Calculated properties

PBEsol+DMFT run on tetragonal Co-Ir-Ni-Ga compound Co2IrNi3Ga2 (P-4m2, #115), (001) biaxial strain, ε∥ = +1.5%, ε⊥ = 0 finished: long-time d-shell moment in the paramagnet (maximum over sites) = 1.362 μB, maximum equal-time d-shell moment = 1.773 μB, quasiparticle mass enhancement 1/Z = 3.117
PBEsol+DMFT run on tetragonal iron nitride (FeN) (I4/mmm, #139) finished: long-time d-shell moment in the paramagnet (maximum over sites) = 1.972 μB, maximum equal-time d-shell moment = 2.516 μB, quasiparticle mass enhancement 1/Z = 4.194
PBEsol+DMFT run on trigonal Fe-Mn compound Fe2Mn (P-3m1, #164) finished: long-time d-shell moment in the paramagnet (maximum over sites) = 1.522 μB, maximum equal-time d-shell moment = 2.466 μB
PBEsol+DMFT run on IrMoO5 (Amm2), at 8 GPa finished: long-time d-shell moment in the paramagnet (maximum over sites) = 0.057 μB, maximum equal-time d-shell moment = 1.579 μB, quasiparticle mass enhancement 1/Z = 1.033
PBEsol+DMFT run on B27 TiSi, strained +3% in shear between [010] and [001] finished: long-time d-shell moment in the paramagnet (maximum over sites) = 0.076 μB, maximum equal-time d-shell moment = 1.638 μB, quasiparticle mass enhancement 1/Z = 1.138
PBEsol+DMFT run on MoOBr2 (C2/m), +2.4% biaxial strain in the (100) plane finished: long-time d-shell moment in the paramagnet (maximum over sites) = 0.300 μB, maximum equal-time d-shell moment = 1.735 μB, quasiparticle mass enhancement 1/Z = 1.321
PBEsol+DMFT run on orthorhombic iron tin silicide (Fe5Sn2Si) (Cmmm, #65), under uniaxial strain of -1.5% in the [010] direction (remark: not the ground state) finished: long-time d-shell moment in the paramagnet (maximum over sites) = 2.273 μB, maximum equal-time d-shell moment = 2.550 μB, quasiparticle mass enhancement 1/Z = 2.066
PBEsol+DMFT run on monoclinic palladium platinum germanide (Pd3Pt3Ge8) (P2/m, #10), P2/m ordered phase, 0% dissimilar pairs finished: long-time d-shell moment in the paramagnet (maximum over sites) = 0.018 μB, maximum equal-time d-shell moment = 0.781 μB, quasiparticle mass enhancement 1/Z = 1.006
PBEsol+DMFT run on AuCrTe2 (Cm), on the lattice of AgCrTe2 finished: long-time d-shell moment in the paramagnet (maximum over sites) = 3.549 μB, maximum equal-time d-shell moment = 3.737 μB
PBEsol+DMFT run on Co4CuNiAl2 (Cmmm) finished: long-time d-shell moment in the paramagnet (maximum over sites) = 0.640 μB, maximum equal-time d-shell moment = 1.492 μB, quasiparticle mass enhancement 1/Z = 2.024
PBEsol+DMFT run on tetragonal Ru-Ni-Al compound Ru2NiAl2 (I4mm, #107), under uniaxial strain of -2.4% in the [001] direction finished: long-time d-shell moment in the paramagnet (maximum over sites) = 0.264 μB, maximum equal-time d-shell moment = 1.490 μB, quasiparticle mass enhancement 1/Z = 1.339
PBEsol+DMFT run on hexagonal Y-Ru-Cd compound YRu2Cd3 (P6/mmm, #191), at 15 gigapascals finished: long-time d-shell moment in the paramagnet (maximum over sites) = 0.217 μB, maximum equal-time d-shell moment = 1.456 μB, quasiparticle mass enhancement 1/Z = 1.207